Simulation summary

D019 trititanium aluminide by HISS → calculated band gap Eg 0.00 eV; vs expt.: band gap = 0 eV (metallic, no gap)